- AlCoIrTi in No. 47: hybrid DFT (HSE06) net magnetic moment μ 0.26 μB per atom
- BaCaScTaO6 in F-43m: hybrid DFT (HSE06) (remark: doubtful: it includes the strain energy of another functional's geometry) excess enthalpy over a mechanical mixture of Fm3̄m Ba₂ScTaO₆ and Fm3̄m Ca₂ScTaO₆ 10.25 meV/atom
- Eu₂GeMg₂Si in No. 26: MACE-MPA-0 (machine-learned potential) bulk modulus 45 GPa
- MoN₆W₅ in No. 189: PET-OMat-S (machine-learned potential) bulk modulus 358 GPa
- W2SnMoS8 in P3m1: GFN1-xTB (tight binding) (remark: doubtful: it relaxed to a cell whose proportions differ from the given one's by over 8%) average volume per atom 17.1 Å³/atom
- Sc3AlSi2 in Immm, +1.12% shear strain between [100] and [010]: hybrid DFT (HSE06) (remark: without LO-TO splitting) highest-frequency Γ mode without LO–TO splitting 380 cm-1
- Hg₂MgTe₅Zn₂ in No. 160: PET-OMat-S (machine-learned potential) stiffness matrix element C44 13.31 GPa, isotropic Poisson ratio (VRH) 0.318, isotropic aggregate VP 3.084 km/s, aggregate shear-wave velocity VS 1.595 km/s, Debye temperature from elastic constants 165.0 K
- NbPdGa in I4mm: SevenNet-l3i5 (machine-learned potential) enthalpy of formation -0.35 eV per atom
- half-Heusler BiRhZr, -1% (001) biaxial strain: DFT (PBEsol) theoretical lowest direct bandgap 1.294 eV
- Cl₄SeTeZn₄ in No. 12: DFT (LDA) D(E) averaged from about 0.4 eV below to about 0.4 eV above EF 0.094 states/eV per atom
- LuNO₂Ti in No. 24: DFT (PBEsol) enthalpy of formation -2.75 eV per atom
- LuScS2BrCl in Pmm2: HSE06+D3 theoretical band gap 3.30 eV
- CrMoV₂ in No. 65: DFT (PBEsol) lattice constant a 4.181 Å, b-axis length 4.188 Å, unit-cell parameter c 5.929 Å, density ρ 7.991 g/cm³, average nearest-neighbour interatomic distance 2.545 Å, mean separation ⟨d⟩ between chromium and its 8 closest neighbors 2.528 Å
- Al₄PtSi in No. 123: PET-OMat-S (machine-learned potential) average volume per atom 17.7 Å³/atom
- CoGaOsTi in No. 216, constrained to the TiFeCoGa lattice: DFT (LDA) theoretical band gap 0.00 eV
- CoLaSi₃ in No. 42: HISS average volume per atom 16.3 Å³/atom
- Cu: DFT (r2SCAN) D(E) averaged from about 0.2 eV below to about 0.2 eV above EF 0.285 states/eV per atom, mean magnitude of the group velocity on the Fermi surface 11.41 10⁵ m/s, direction-averaged Drude plasma frequency 9.270 eV, orientationally averaged ρλ figure of merit 6.568 10⁻¹⁶ Ω m²; vs measured: plasma energy = 8.7 eV (Drude fit with constant interband permittivity)
- MoPt5 in P-62m: DFT (r2SCAN) average volume per atom 15.3 Å³/atom
- AgAl₂BaZn in No. 44: PET-MAD-S 1.6 (machine-learned potential) bulk modulus 47 GPa
- CsF₅K₂Rb₂ in No. 12: DFT (r2SCAN) mean separation ⟨d⟩ between rubidium and its 6 closest neighbors 2.815 Å, mean separation ⟨d⟩ between potassium and its 6 closest neighbors 2.718 Å
- GeSi7 in Pmm2, +3% uniaxial strain along [001]: DFT (r2SCAN) lattice constant a 3.839 Å, b-axis length 7.676 Å, unit-cell parameter c 5.620 Å, density ρ 2.700 g/cm³, average nearest-neighbour interatomic distance 2.370 Å, minimum distance from Si to its nearest neighbors 2.363 Å
- LaAlTe2 in Pm: DFT (PBEsol) enthalpy of formation -1.08 eV per atom
- corundum-type O₃V₂ in No. 167, uniaxially strained by +0.8% along [0001]: PBEsol+DMFT largest long-lived d-shell local moment in the paramagnetic state 1.599 μB, largest instantaneous d-shell magnetic moment 2.054 μB, m*/m_band 4.755
- CoCu7 in Fm-3m: DFT (r2SCAN) (remark: not the ground state; doubtful) minimum optical phonon frequency ω_min at the Γ point (imaginary modes negative) 118.0 cm-1
- BaAu2InS4 in I222: DFT (PBEsol) enthalpy of formation -0.76 eV per atom
- Au₂Cu in No. 12: DFT (r2SCAN) density ρ 16.17 g/cm³, average nearest-neighbour interatomic distance 2.726 Å, lattice constant a 8.818 Å, b-axis length 3.930 Å, unit-cell parameter c 5.646 Å, conventional unit cell angle β 106.1 °
- In₄Se₃ in No. 166, constrained to the In₄Te₃ lattice: optB86b-vdW D(E) averaged from about 0.2 eV below to about 0.2 eV above EF 0.482 states/eV per atom
- AlBi₂GaO₆ in No. 8: revPBE0 max. Γ phonon freq. (computed cell) 735.6 cm-1
- LiNbO3-type GeO₃Zn in No. 161, [11̄00], [112̄0] shear strain component = +5.4%: DFT (PBEsol) minimum optical phonon frequency ω_min at the Γ point (imaginary modes negative) 122.4 cm-1, direction-averaged optical dielectric constant 4.862, long-wavelength refractive index n∞ averaged over polarisation directions 2.205
- Se₃W in No. 221, +2.4% biaxial strain in (001), no Poisson relaxation: GFN1-xTB (tight binding) minimum optical phonon frequency ω_min at the Γ point (imaginary modes negative) -73.17 cm-1
- CdK₂S₄Sn in No. 5, uniaxially strained by +0.8% along [010]: DFT (r2SCAN) minimum optical phonon frequency ω_min at the Γ point (imaginary modes negative) 60.36 cm-1, direction-averaged optical dielectric constant 4.188, long-wavelength refractive index n∞ averaged over polarisation directions 2.047
- Sn4Zn2S3Se3 in P3m1: PET-OMAD-S (machine-learned potential) enthalpy of formation -0.38 eV per atom